Calculated properties

B5AlP5As (space group P3m1) (+3% uniaxial strain along [11-20], other dimensions held) was studied in HSE06 hybrid DFT (remark: doubtful), where its calculated smallest direct gap equals 1.651 eV.